Calculated properties

bare Cu(111), surface Cu atom (bonded to 9 Cu, and to Al of the adsorbate; level with the adsorbate-free surface's top heavy atom; one of 2 alike) beside intact adsorbed AlHMe2, coverage 1.14 per nm² | PBEsol ΔSCF on r2SCAN+rVV10 geometries (remark: its lab check passed, but had no case like this) | Cu 2p3/2 binding energy (referenced to the Fermi level, calibrated to one measured line) 932.70 eV | Cu 2p3/2 binding energy shift relative to the substrate peak -0.11 eV